DFT results

According to TASK, Ag2HfSeO6 (Fm-3m) (on the lattice of Ag2HfTeO6) has a mean electron effective mass of 0.47 electron masses.